DFT results

Formula & Case & Method & Remark & Activation barrier (from the adsorbed state) [eV] & Transition-state energy (relative to the separated reactants) [eV] & Reverse barrier [eV] \\
\hline
SiO$_{2}$(0001) (α-quartz, 9.7 geminal SiOH/nm²) & etch step (*O)2SiF2 + NH3(g) → (*O)SiF2(NH2) + *OH (NH3 breaking the Si-O back bond), cell area 1.44 nm² & HSE06-D3(BJ)//r²SCAN+rVV10 with a ωB97M-V cluster correction & r2SCAN+rVV10 missed its lab check on barriers; a higher saddle may lie on the way & 1.76 & 0.98 & 0.38 \\